DFT results

H2 adsorbate on Al-terminated Al3Ti(110) bearing 6.4 I atoms nm⁻², cell cross-section 1.4 nm^2 / rev-vdW-DF2 (remark: the layer has a lower arrangement that the search missed) / H–H bond distance in the adsorbate 0.75 Å
inward transport of atomic nitrogen at the ScSi (010) facet terminated by scandium, c < a < b, 10.3 N nm⁻² adsorbed layer with 6 atoms per cell, most weakly bound atom from its lowest-energy site on the surface to its lowest-energy site at depth 0 to 2.15 Å, other atoms of the layer left on the surface / RPBE on rescaled rev-vdW-DF2 geometries (remark: not checked against measurements) / overall energy barrier without zero-point correction 1.57 eV
bare (0001) surface of α-Al2O3, Si atom (in C6H16NSi; bonded to 2 H and N, and to 2 O of the surface) of the adsorbed product of the step SiH3* → SiH2* + H* (earlier: SiH3(NiPr2) dissociates at its bond to NiPr2), adsorbed at a surface density of 0.73 × 10¹⁴ per cm² / HSE06 ΔSCF on r2SCAN+rVV10 geometries (remark: not checked against measurements; the product may have lower forms) / ΔE_B(Si 2p3/2) relative to gaseous SiH3(NiPr2) (reference Si bound to 3 H and N) -0.15 eV
hydrogen-terminated germanium (111) with one Ge-H bond per top-layer atom, etch step (*Ge)GeH3 + HF(g) + H2O(g) → *GeH + GeH3F(g) + H2O(g) (HF breaking the last Ge-Ge back bond, with H2O as the proton's relay), supercell cross-section 1.25 nm² / HSE06-D3(BJ)//r2SCAN+rVV10 (remark: its k-points omit Γ, so the gap may be too wide) / computed gap between the highest occupied and lowest unoccupied levels of the thin slab before reaction, including surface states 1.82 eV / vacuum-referenced highest occupied eigenvalue of the slab prior to the step -4.85 eV / slab LUMO energy vs. vacuum before the reaction step -3.04 eV / computed electronic band gap of the thin slab model at the end of the step, including surface states, with any evolved gas removed 1.82 eV / slab HOMO energy vs. vacuum after reaction, with any gas-phase product removed -4.87 eV / position of the slab's lowest empty electronic level after the step and loss of any gaseous product (vacuum level set to zero) -3.05 eV